Compound	Space group	Theory	Formation enthalpy [eV atom⁻¹]
Pb2MnWO6	R-3	r2SCAN+U	-1.87